Q: What does ωB97X-D3(BJ) give for the encounter complex in the gas-phase protolytic reaction of TaI$_5$ with CH$_3$CH$_2$OH yielding Ta(CH$_3$CH$_2$O)I$_4$ and HI (singlet)?
A: The length of the Ta–I bond that is cleaved in the reaction is 2.70 Å, the Ta-I Mayer bond order (bond broken by the reaction) is 1.12, the length of the H–O bond that is cleaved in the reaction is 0.97 Å, the H-O Mayer bond order (bond broken by the reaction) is 0.92, the r_Ta–O (bond formed during the reaction) is 2.28 Å and the Ta-O Mayer bond order (bond formed by the reaction) is 0.34.